Simulation summary

Compound  Case  Method  Remark  N 1s core ionization energy (relative to the vacuum level of the surface with no adsorbate, calibrated using one experimental peak) [eV]
hydroxylated m-HfO2(-111) with 2.3 terminal OH, 2.3 bridging OH and 2.3 H2O per nm²  N atom (in C8H26N4Zr; bonded to 2 C and Zr; one of 2 alike) of reacted Zr(NMe2)4 (turned into C8H26N4Zr (with H2 from the slab, on O)), surface concentration Γ = 0.76 nm⁻²  HSE06 ΔSCF on r2SCAN+rVV10 geometries  its lab check passed, but had no case like this; other products may be lower  403.54